crystal; symmetry; case; theory; remark; result
CH3-covered Ru(10-11); -; slab cell with a surface area of 0.93 nm²; optB88-vdW//rev-vdW-DF2; -; average adsorption energy per adsorbate at a coverage of 10.8 nm⁻² (negative if bound) -1.81 eV
dissociation of adsorbed CH3CCHC(CH3)O into adsorbed CH3CCHCCH3 and O on the Al/Ir-terminated IrAl(110) surface; -; -; harmonic transition-state theory on r²SCAN+rVV10//rev-vdW-DF2; the same calculation in rev-vdW-DF2 missed its lab check on barriers; "log10 of the forward rate coefficient in s⁻¹ at 200 °C 7.2; log10 of the forward rate coefficient in s⁻¹ at 300 °C 8.2; log10 of the forward rate coefficient in s⁻¹ at 400 °C 8.9; 300 °C reverse rate constant per site at unit coverages, log10(k/s⁻¹) 2.6"
wurtzite GaN containing 33.3 at.% lanthanum relative to total cations; -; unstressed, disorder represented by a single Ga32La16N48 quasirandom cell; r²SCAN+rVV10; -; "average Z*_Born(Ga) for directions perpendicular to c 2.72 e; mean Z*zz of Ga (z ∥ c) 2.81 e; average Z*_Born(La) for directions perpendicular to c 3.90 e; mean Z*zz of La (z ∥ c) 4.02 e; average Z*_Born(N) for directions perpendicular to c -3.12 e; mean Z*zz of N (z ∥ c) -3.21 e"
a-InGaZnO (In:Ga:Zn = 3:1:2); -; "O atom (bonded to 1 In, 1 Ga and 1 Zn; 3.77 Å from the defect) at an O vacancy holding two H (charge +2; as one H on metal and a hydroxyl; the missing O was bonded to 2 In and 1 Ga; nearest metals Ga at 1.8 Å, In at 2.2 Å, In at 2.4 Å, Ga at 3.4 Å and Zn at 3.5 Å)"; DFT (r2SCAN); "not checked against measurements; a learned potential made the glass; without the cell's charged background, about 0.2 eV higher per unit of positive charge; with the core hole its sign may differ"; "O 1s binding energy shift without final-state effects, relative to the O average in the defect-free film -0.07 eV; defect-induced initial-state shift in the O 1s binding energy of the same atom 0.27 eV"
protolytic elimination of HF from TiF4 + HCOOH to form Ti(HCOO)F3 in the gas phase; -; -; transition-state theory with Eckart tunneling on ωB97M-V//ωB97X-D3(BJ); this method missed its lab check on rates; "decadic logarithm of the reaction rate constant in cm³ per molecule per second at 100 °C in the high-pressure limit -18.0; decadic logarithm of the reaction rate constant in cm³ per molecule per second at 200 °C in the high-pressure limit -17.1; decadic logarithm of the reaction rate constant in cm³ per molecule per second at 300 °C in the high-pressure limit -16.4; decadic logarithm of the reaction rate constant in cm³ per molecule per second at 400 °C in the high-pressure limit -16.0"
(-111)-oriented monoclinic HfO2 after surface hydroxylation (2.3 × 10¹⁴ terminal and 2.3 × 10¹⁴ bridging OH groups/cm²); -; "C atom (in C10H31N5Ta; bonded to 3 H and N; one of 10 alike) of reacted Ta(NMe2)5 (turned into C10H31N5Ta (with H from the slab, on Hf and O)), adsorbate coverage of 0.76 per nm²"; HSE06 ΔSCF on r²SCAN+rVV10 geometries; "not checked against measurements; other products may be lower"; core-level C 1s binding-energy shift (relative to C bonded to 3 H and N in gaseous Ta(NMe2)5) -0.60 eV
gaseous InClBr; -; name: bromochloroindium; ωB97M-V without VV10//ωB97X-D3(BJ); -; net dipole moment 2.46 D
Zn/Hf co-substituted wurtzite AlN with cation-site fractions of 16.7% Zn and 16.7% Hf; -; (0001) growth plane, +2% biaxial strain, disorder represented by a single quasi-random Al32Zn8Hf8N48 supercell; r²SCAN+rVV10; -; "effective coordination number of N 3.8; mean bond length at N sites 1.952 Å"
amorphous SiO2 with 4.1 OH/nm²; -; "reaction AcOH → OAc* + H* (by O-H scission, opening one of the surface's Si-O bonds; AcOH = acetic acid), in-plane cell area 1.45 nm²"; r²SCAN+rVV10; "not checked against measurements; one patch of a glass that a learned potential made; the slab has a lower form"; ΔE_rxn (separated reactants → adsorbed products) -0.92 eV
CH3C adsorbed on Pt(111); -; -; rev-vdW-DF2; this method missed its lab check; formation energy relative to CH4(g) and H2(g) 0.78 eV
amorphous form of InGaZnO4; -; "O atom (bonded to 1 In, 1 Ga and 2 Zn; 3.23 Å from the defect) at interstitial H (charge -1; as a hydroxyl; nearest metals Zn at 2.3 Å, In at 2.4 Å, Zn at 2.4 Å, Zn at 2.5 Å and Zn at 2.8 Å)"; DFT (r2SCAN); "not checked against measurements; a learned potential made the glass; it may ionize in a larger cell; metals trap two of the electrons, and in HSE06 such forms are almost never as stable as charge +1; includes a lasting rearrangement of the glass; without the cell's charged background, about 0.2 eV higher per unit of positive charge; with the core hole its sign may differ"; "O 1s binding energy shift without final-state effects, relative to the O average in the defect-free film 0.72 eV; defect-induced initial-state shift in the O 1s binding energy of the same atom 0.21 eV"
Si(111), with one H on each top Si atom; -; etch step (*Si)GeCl3 → *SiCl + GeCl2(g) (GeCl2 leaving), 1.15 nm² cell; r²SCAN+rVV10; its k-points omit Γ, so the gap may be too wide; E_LUMO − E_vac of the slab (after the step, any gaseous product desorbed) -3.83 eV
dissociation of adsorbed Si2H6 into adsorbed SiH3SiH2 and H on O-covered, Si-terminated tetragonal MoSi2(112) (12.1 O nm⁻²); -; slab cell with a surface area of 1.24 nm²; RPBE//rev-vdW-DF2; "the layer has a lower arrangement that the search missed; the surface itself rearranges; may include a further rebuilding of the surface; it binds differently on the clean surface"; change in apparent activation energy relative to the clean surface, both measured from the gas phase 0.61 eV
corundum (aluminium oxide); -; Fe dopant on an Al site, charge +1, spin 1, about C1 symmetry, nucleus: O with 3 Al at 1.88 to 2.02 Å and 1 Fe at 1.90 Å, 1.9 Å from the atom with the most spin; DD-PBE0 on HSE06 geometries; -; "¹⁷O isotropic hyperfine coupling constant -0.66 MHz; b(¹⁷O) in A∥ = a + 2b 4.30 MHz; electric quadrupole interaction constant eQV_zz/h of O-17 -4.39 MHz; Voronoi atomic spin population ρ -0.023 electrons"
Hg2Sr; P6/mmm; -; RPBE + Boltzmann transport with electron-phonon scattering; "the same calculation in r2SCAN missed its lab check; the lattice has imaginary phonons at 295 K in one or more functionals"; "phonon-limited electrical resistivity along a at 295 K 39.7 micro-ohm cm; electron-phonon resistivity at 295 K along [001] 37.7 micro-ohm cm; phonon-limited electrical resistivity at 295 K from the direction-averaged conductivity 39.0 micro-ohm cm; carrier mean free path of the electrons at 295 K, as the ρλ product over the electron-phonon resistivity 4.39 nm"
Ar–Zr pair (neutral atoms, isolated); -; most stable electronic state found, E = 0 for the dissociated atoms; scalar-relativistic ωB97M-V; not checked against measurements; "interaction potential at an internuclear distance of 1.2 Å 61.48 eV; interaction potential at an internuclear distance of 1.3 Å 42.22 eV; interaction potential at an internuclear distance of 1.4 Å 29.32 eV; interaction potential at an internuclear distance of 1.5 Å 20.44 eV; interaction potential at an internuclear distance of 1.6 Å 14.30 eV; interaction potential at an internuclear distance of 1.8 Å 6.766 eV"